Computed values

formula & system & method & remark & alloy formation energy referenced to the corresponding InS and GaS sheets [meV per atom] \\
\hline
Ga1 In2 S3 & isolated sheet & SCAN & doubtful: it includes the strain energy of another functional's geometry & 6.738 \\